Simulation summary

- CuBiS2 in Pnma, +1.2% biaxial strain in the (001) plane: PBEsol+U conduction-band effective mass 0.40 m_0
- K2RuMoO6 in P4/mmm: PET-OMat-S (machine-learned potential) B_0 158 GPa
- monoclinic SnGeSi4N8 in #6: PET-OMAD-S (machine-learned potential) (remark: without LO-TO splitting) highest Γ-point phonon frequency 1039 cm⁻¹
- hexagonal Bi2GaInS6 in #187, uniaxial strain ε = +1.5% along [0001]: DFT (PBEsol) (remark: doubtful: the gap is so narrow that the bands may be inverted) conduction-band effective mass 0.29 m_0
- full-Heusler MnFe2Si, uniaxial strain ε = +2.4% along [111]: RPBE average DOS within approximately ±0.2 eV of the Fermi level 0.987 states/eV per atom, mean Fermi velocity ⟨v_F⟩ 1.344 10⁵ m/s, spin polarization near E_F 97.40 %, maximum local spin moment 2.410 μ_B
- ThRu2Si2 in I4/mmm: MS2 average DOS within approximately ±0.2 eV of the Fermi level 0.467 states/eV per atom
- monoclinic Ti4NiCu3Al4 in #6, under biaxial strain of +1.5% in the (001) plane: PET-OMat-S (machine-learned potential) E_strain 4.871 meV per atom, average in-plane stress (tensile positive) 3.487 GPa
- trigonal ScCu2GaO4 in #164, under biaxial strain of -3% in the (0001) plane: DFT (r2SCAN) conduction-band effective mass 0.50 m_0
- orthorhombic Mg2CdWO6 in #44: DFT (r2SCAN) (remark: doubtful) hole effective mass (harmonic mean over directions) 1.242 m_0
- monoclinic ordered Hf0.25Zr0.75N in #12, uniaxial strain ε = +2.4% along [010]: SevenNet-0 (machine-learned potential) E_strain 4.978 meV per atom, σ (uniaxial, tension positive) 5.507 GPa
- GaAl2As3 in P-3m1: PET-OMat-S (machine-learned potential) cell volume per atom 19.0 A^3/atom
- tetragonal FeF2 (iron(II) fluoride) in #136, uniaxial ε_[110] = +2%, ε_⊥ = 0: DFT-LDA (remark: not the ground state) net spin moment 1.33 μB/atom; vs observed: FeF2 (amorphous): saturation moment per atom 1.3 μB (film, approximate; saturated at high field, below 21 K, magnetization)